We ran r2SCAN on gamma'-CMo (P63/mmc) (remark: without LO-TO splitting) and found that its highest-frequency Γ mode without LO–TO splitting is 699 cm-1.
When AcLuSe3 (Cmcm) is calculated with HSE06 (remark: without LO-TO splitting), the highest-frequency Γ mode without LO–TO splitting is 211 cm-1.
We ran r2SCAN+D3(BJ) on CaSc2SnO6 (calcium scandium tin oxide) (R3) (on the lattice of CaY2SnO6) (remark: without LO-TO splitting) and found that its highest-frequency Γ mode without LO–TO splitting is 578 cm-1.
We ran PBEsol on Hg4Mg3Se2Te5 (R3m) (remark: without LO-TO splitting) and found that its highest-frequency Γ mode without LO–TO splitting is 287 cm-1.
When LuO3 (lutetium oxide) (Cmcm) is calculated with PBEsol (remark: without LO-TO splitting), the highest-frequency Γ mode without LO–TO splitting is 1171 cm-1.
When BrClH2O2Rb4 (Pm) is calculated with r2SCAN (remark: without LO-TO splitting), the highest-frequency Γ mode without LO–TO splitting is 3770 cm-1.
We ran r2SCAN on CrAlF6 (R-3) (remark: without LO-TO splitting) and found that its highest-frequency Γ mode without LO–TO splitting is 676 cm-1.
When RbZnAlBr6 (P312) is calculated with PBEsol (remark: without LO-TO splitting), the highest-frequency Γ mode without LO–TO splitting is 314 cm-1.